First-principles data

Compound & Space group & Case & Functional & Result \\
\hline
ScGeO & - & (100) film, about 7 Å thick (on the ordered crystal's own axes), with Bi for the outermost Sc & PBEsol & average nearest-neighbour interatomic distance 2.106 angstrom; thickness between the outermost atoms 6.292 angstrom; minimum distance d$_{min}$ from a substitution site to any atom in the rest of the slab 2.238 angstrom \\
ordered InP$_{0.75}$As$_{0.25}$ & - & (11-20)-oriented film, ~10 Å thick ({110} of the parent cubic lattice), outermost As replaced by Sb & PBEsol & average nearest-neighbour interatomic distance 2.544 angstrom; thickness between the outermost atoms 9.628 angstrom; minimum distance d$_{min}$ from a substitution site to any atom in the rest of the slab 2.767 angstrom \\
HfSTe & P3m1, trigonal & atomically thin sheet, 3 layers thick & r2SCAN+D3(BJ) & average nearest-neighbour interatomic distance 2.656 angstrom; thickness between the outermost atoms 15.73 angstrom; mean interlayer d-spacing 6.189 angstrom \\
CuAl$_3$ & R-3m, rhombohedral & (11-20)-oriented surface, 5.6 Å thick film & r2SCAN & average nearest-neighbour interatomic distance 2.576 angstrom; slab thickness d between the centres of the outermost atoms 4.194 angstrom; smallest interatomic separation 2.428 angstrom \\
CaZnGa$_3$ & I-4m2, tetragonal & (100)-oriented surface, 4.2 Å thick film & r2SCAN & average nearest-neighbour interatomic distance 2.662 angstrom; slab thickness d between the centres of the outermost atoms 2.642 angstrom; smallest interatomic separation 2.539 angstrom \\
CuPS & Pnma, orthorhombic & (010)-oriented surface, 8.8 Å thick film & r2SCAN & average nearest-neighbour interatomic distance 2.146 angstrom; slab thickness d between the centres of the outermost atoms 7.276 angstrom; smallest interatomic separation 2.075 angstrom \\
MnSeTe & P3m1, trigonal & atomically thin sheet, 1-layer & rVV10 & average nearest-neighbour interatomic distance 2.569 angstrom; thickness between the outermost atoms 3.029 angstrom; unit-cell edge length a 3.657 angstrom \\
MnNi$_5$Zn$_6$ & Immm, orthorhombic & (001)-oriented surface, 11.3 Å thick film & PBEsol & average nearest-neighbour interatomic distance 2.449 angstrom; slab thickness d between the centres of the outermost atoms 9.643 angstrom; smallest interatomic separation 2.395 angstrom \\